Simulation summary

inverse perovskite Sc3InN | r²SCAN | elongation of the Wulff shape 1 | flatness of the crystal's equilibrium form 1 | fraction of the Wulff shape covered by the predominant {hkl} family 60 % | average surface energy of the equilibrium crystal shape 1.598 J m-2 | E_form (5 nm NP) -1.044 eV per atom | equilibrium crystal shape (ECS) sphericity Ψ 0.93
orthorhombic Cr1 Pt5 (Cmmm, #65) | r²SCAN | bulk modulus 245 GPa
rhombohedral N2 Ti3 (R-3c, #167) | GGA-PBEsol | magnetic moment 0.00 Bohr magnetons per atom
orthorhombic O1 Ti3 Zn1 (Cmcm, #63) | r²SCAN+rVV10 | bulk modulus 163 GPa
(11-20) rhombohedral In1 Sc1 Te3 surface (R3m, #160) | r²SCAN+rVV10 | surface energy 0.59 J m-2
(001) orthorhombic Fe4 Si4 Zr3 surface (Immm, #71) | r²SCAN | surface energy 2.08 J m-2
Y7InMo8F48 (R-3) | r²SCAN+U | heat of formation -3.49 eV per atom
monoclinic Hg1 Mg2 Se5 Zn2 (Cm, #8) | r²SCAN+rVV10 | bulk modulus 57 GPa
monoclinic Al2 Ge1 I8 (C2/m, #12) | r²SCAN+rVV10 | volume 40.0 Å^3/atom
η-Hf3N2 (R-3m) | GGA-PBEsol | elastic shear modulus 142 GPa | modulus of elasticity in tension 351 GPa
Be2TeSe (I-42d), (110) surface | DD-RSH-CAM, as a correction to r²SCAN+rVV10 | DD-RSH-CAM ionization potential 6.09 eV | electron affinity (EA) from the DD-RSH-CAM hybrid functional 2.97 eV
orthorhombic Cs1 Cu1 S4 Y2 (Cmcm, #63) | r²SCAN | volume 24.3 Å^3/atom
(01-12) rhombohedral Al7 Cu8 O16 Zr1 surface (R-3m, #166) | r²SCAN | surface energy 0.71 J m-2
(100) orthorhombic Ir1 Ti1 Zr1 surface (Pnma, #62) | r²SCAN | vacuum work function 2.98 eV
CuScSnS3 (Cmc21) | r²SCAN | magnetic moment 0.00 Bohr magnetons per atom
orthorhombic ordered CdSe0.25S0.75 (Pmn2_1, #31), Cu_i | the study of a defect (r²SCAN, against HSE06's band edges) | formation energy of the defect with the Fermi level at mid-gap, under growth conditions that favour it 0.62 eV | ΔEf of the interstitial (EF at mid-gap, μ of the pure element) 0.62 eV
rhombohedral Ca18 Mg1 O27 Sr8 (R-3m, #166) | r²SCAN | volume 14.6 Å^3/atom
(110) tetragonal Ge1 In2 S1 surface (I-42d, #122) | r²SCAN+rVV10 | surface energy 0.62 J m-2
(10-10) hexagonal C2 Ge1 Ta3 surface (P6_3/mmc, #194) | r²SCAN | surface energy 1.84 J m-2
rhombohedral La3 O6 Y1 (R-3, #148) | r²SCAN (on a learned potential's structures, which DFT didn't relax again where its forces were small, with any size correction from that potential's own relaxations) | lowest energy barrier for long-range migration of interstitial Cu 0.734 eV
(110) skutterudite rhodium triantimonide surface | r²SCAN+rVV10 | surface energy 1.20 J m-2
tetragonal Ag2 Ge1 Mg1 O4 (I-4, #82) | HSE06 | volume 13.9 Å^3/atom
monoclinic Ca2 O8 Ti3 (C2/m, #12) | r²SCAN+rVV10 | magnetic moment 0.00 Bohr magnetons per atom
orthorhombic Cu1 Lu1 O3 (Pnma, #62) | r²SCAN | bulk modulus 152 GPa
orthorhombic Ge1 O6 Ti2 (Ibam, #72) | r²SCAN+U | volume 17.5 Å^3/atom
orthorhombic Bi1 Se2 Y4 (Cmcm, #63) | r²SCAN+rVV10 | bulk modulus 73 GPa
tetragonal In1 Mg1 Zn2 (P4/mmm, #123), NM calculation | r²SCAN+rVV10 | density ρ 6.20 g/cc | atomisation energy per atom 1.96 eV per atom | density of states at the Fermi level 0.293 per eV per atom
cubic Co4 Ta1 Zr1 (F-43m, #216) | r²SCAN | heat of formation -0.12 eV per atom
(116) tetragonal ordered Ta0.125Nb0.875 surface (I4/mmm, #139) | r²SCAN | vacuum work function 4.20 eV
cubic PbPo (lead polonide) (Fm-3m, #225), (100) slab, atoms: as cut, against: InP | r²SCAN+rVV10 | ionization energy (IE) calculated with a semilocal XC functional 4.61 eV | semi-local DFT electron affinity (EA) 4.03 eV
monoclinic Cr1 Se3 V1 (P2_1/m, #11), neutral Vac_Se, Se-rich regime | r²SCAN+rVV10 | formation enthalpy 2.94 eV
tetragonal Se1 Sn1 Y2 (I4_1/amd, #141) | RPBE | energy of hydrogen adsorption with the revised Perdew–Burke–Ernzerhof (RPBE) functional 0.14 eV